{"compound": "Ti4TaAl5", "space_group": "P2/m", "method": "hybrid DFT (HSE06)", "computed electronic band gap [eV]": 0.00}